the Fe2 O7 P2(010) surface in #14 (9.8 Å film) was studied in PBEsol+DMFT, where its largest screened d-shell local moment in the paramagnetic phase equals 3.887 μB and its largest unscreened (instantaneous) d-shell local moment equals 3.901 μB. Within PBEsol+DMFT, γ-TiAl in #123 is found to have a largest screened d-shell local moment in the paramagnetic phase of 0.301 μB and a largest unscreened (instantaneous) d-shell local moment of 1.659 μB. Within PBEsol+DMFT, Au substituting for Ni in CrPt2Ni in I-4m2 (1 in 8) is found to have a largest screened d-shell local moment in the paramagnetic phase of 2.911 μB and a largest unscreened (instantaneous) d-shell local moment of 3.336 μB. Neutral antisite Ni on the Ag sublattice in Ag1 I1 Ni2 O6 in #146 (40-atom cell) was studied in PBEsol+DMFT, where its largest screened d-shell local moment in the paramagnetic phase equals 1.868 μB and its largest unscreened (instantaneous) d-shell local moment equals 1.906 μB. Within PBEsol+DMFT, a neutral vacancy on the Cu sublattice in Cu1 S4 Ti1 Zr1 in #74 (28-atom cell) is found to have a largest screened d-shell local moment in the paramagnetic phase of 0.277 μB and a largest unscreened (instantaneous) d-shell local moment of 1.499 μB. Neutral C at an interstitial site in Al4 Fe3 Zn1 in #123 (32-atom cell) was studied in PBEsol+DMFT, where its largest screened d-shell local moment in the paramagnetic phase equals 0.959 μB and its largest unscreened (instantaneous) d-shell local moment equals 1.853 μB. Within PBEsol+DMFT, Nb replacing Ge in lithium niobate-type ZnGeO3 (1 in 8) is found to have a largest screened d-shell local moment in the paramagnetic phase of 0.871 μB and a largest unscreened (instantaneous) d-shell local moment of 1.483 μB. Within PBEsol+DMFT, Mg replacing Mn in Fe1 Hf2 Mn3 in #166 (1 in 12) is found to have a largest screened d-shell local moment in the paramagnetic phase of 0.845 μB and a largest unscreened (instantaneous) d-shell local moment of 2.190 μB.